{"formula": "TiC (titanium carbide)", "sg": "Fm-3m", "case": "Cl interstitial (Cl_i), lowest-energy site, Cl referenced to HCl with H2 as by-product", "xc": "PBEsol on rescaled r2SCAN geometries", "remark": "not checked against measurements; the lowest interstitial has a host atom off its site, which may take a high barrier to reach", "heat of solution without zero-point correction [eV]": 4.26, "dissolution energy with r2SCAN zero-point correction [eV]": 4.28}
{"formula": "ordered Mg0.5Zn0.5O", "sg": "Pmc21", "case": "Rh-for-Zn substitution (Rh_Zn), ordered alloy", "xc": "DFT (r2SCAN)", "net atomic charge of Rh from Bader analysis, defect charge state +3 [e]": 1.70, "net atomic charge of Rh from Bader analysis, defect charge state +2 [e]": 1.51, "net atomic charge of Rh from Bader analysis, defect charge state +1 [e]": 1.27, "net atomic charge of Rh from Bader analysis, defect charge state 0 [e]": 0.95}
{"formula": "interstitial W atom in borosilicate glass with a B:Si ratio of 4:15", "case": "charge state 0, averaged over cells", "xc": "DFT (r2SCAN)", "remark": "not checked against measurements; the glass is a bond-switching model; a saddle is unconfirmed", "overall barrier to travel 10 Å from the most stable position [eV]": 3.72}
{"formula": "Si(100)-(2×1), with one H on each dimer atom", "case": "band of the skeletal bend at C bonded to three C and Ru (the higher in wavenumber of 2 such; 2 modes per cell) at the reacting site after the step Si-H* + Ru(EtCp)(dmpd) → Si-Ru(EtCp)* + Hdmpd (dmpd = 2,4-dimethylpentadienyl), 1.2 nm² cell", "xc": "r2SCAN+rVV10", "remark": "not checked against measurements; the product may have lower forms", "integrated IR absorption intensity per cell, polarised along the surface normal [km/mol]": 1.0}